DFT results

When a slab model of the (001) surface of Zr3NbBi (about 11 Å thick (on the ordered crystal's own axes), with Sb for the outermost Bi) is calculated with rMS-RPBEl, the work function is 4.1 eV. We ran r2SCAN+SOC on MgTaN2(101) surface (I4_1/amd, #141) (11.5 Å film) and found that its work function is 3.0 eV. We ran DFT-PBEsol on Ta5Cr(100) surface (Cmmm, #65) (9.2 Å film) and found that its work function is 4.8 eV. We ran HISS+SOC on Sn3AsTe2(001) surface (C2/m, #12) (6.6 Å film) and found that its work function is 4.9 eV. When Y3Pd2(100) surface (P4/mbm, #127) (15.4 Å film) is calculated with optB88-vdW, the work function is 3.6 eV. When Co2Ga2Ge(10-10) surface (P-3m1, #164) (3.4 Å film) is calculated with DFT-r2SCAN, the work function is 4.5 eV. When a sheet of Cr2Te2BrI (Pmm2) (1 layer) is calculated with r2SCAN+rVV10 (remark: doubtful), the work function is 5.9 eV. We ran BLYP on a slab model of the (100) surface of W2RuNi (about 8 Å thick ({110} on the underlying tetragonal axes), with Ir for the outermost Ni) and found that its work function is 4.5 eV. When the (100) surface of TaIr2Cu (I4/mmm) (4.0 Å film) is calculated with DFT-PBEsol, the work function is 5.1 eV. We ran DFT-HSE06 on Y3GeTe2(10-10) surface (P-3m1, #164) (11.0 Å film) and found that its work function is 3.4 eV. We ran DFT-HSE06 on a slab model of the (10-10) surface of Y3CuAl5 (about 12 Å thick (on the ordered crystal's own axes), with Lu for the outermost Y) and found that its work function is 3.6 eV. When AgAl3(010) surface (Pmmn, #59) (4.0 Å film) is calculated with DFT-r2SCAN, the work function is 4.5 eV. When As on the Se site (next to 1 Mo and 2 Ti) in a sheet of TiMoSe4 (12.5% As) is calculated with WC (remark: doubtful), the work function is 5.4 eV. We ran r2SCAN+SOC on the (101) surface of Hf4SiP (P4/mcc) (10.1 Å film) and found that its work function is 3.4 eV. When ScRhAs(001) surface (Pnma, #62) (15.0 Å film) is calculated with vdW-DF-C09, the work function is 3.1 eV. We ran DFT (LDA) on ZrTi5(10-10) surface (P-62m, #189) (13.3 Å film) and found that its work function is 3.4 eV. We ran DFT-PBEsol on MnNi5Zn6(001) surface (Immm, #71) (5.6 Å film) and found that its work function is 4.6 eV. When a slab model of the (10-10) surface of LaNi2Ga (about 11 Å thick (on the ordered crystal's own axes), with Ce for the outermost La) is calculated with DFT-PBEsol, the work function is 3.7 eV. When the (110) surface of BaSr2Zn (P4mm) (8.5 Å film) is calculated with vdW-DF-cx, the work function is 1.0 eV. When InCu3Au4Sn4(100) surface (C2/m, #12) (19.9 Å film) is calculated with rev-vdW-DF2, the work function is 4.5 eV. We ran DFT-r2SCAN on HfGeTe(100) surface (P4/nmm, #129) (3.8 Å film) (remark: doubtful) and found that its work function is 4.3 eV. When Ni2Si (Pnma) is measured, the work function is 4.94 eV. When Ni2Si(10-10) surface (P-62m, #189) (11.1 Å film) is calculated with DFT-r2SCAN, the work function is 5.0 eV. We ran DFT-HSE06 on the (101) surface of Ta2VMo3 (P4/mmm) (9.0 Å film) and found that its work function is 3.7 eV. We ran DFT-PBEsol on the (10-10) surface of Ti2TaRu6Al3 (P-3m1) (11.1 Å film) and found that its work function is 4.3 eV.